First-principles data

r2SCAN predicts that FeOCl-type ZrNBr has a calculated minimum direct band gap of 2.22 eV.

HSE06 predicts that orthorhombic Ba2 O6 Sn1 Ti1 [Amm2] has a calculated minimum direct band gap of 4.23 eV.